DFT results

Sc2SiTe5 (space group P1) / r²SCAN+rVV10 / magnetic moment: 0.00 μB/atom